Within HSE06, δ′-niobium nitride (space group P63/mmc, No. 194) is found to have a computed band-gap energy of 0.00 eV. Experiment gives NbN (phase not stated) a band gap of 0 eV (a metal, no gap).

SnSi6C2Ge5 (space group R3m, No. 160) (under 4.5 GPa) was studied in GFN1-xTB (tight binding), where its computed band-gap energy equals 0.00 eV.

Rb2MnCl6 (space group Fm-3m) (spins up-up-down-down) was studied in LDA, where its computed band-gap energy equals 1.19 eV.

InLi2KF6 (space group R-3, No. 148) was studied in evGW0@r2SCAN, where its computed band-gap energy equals 10.33 eV.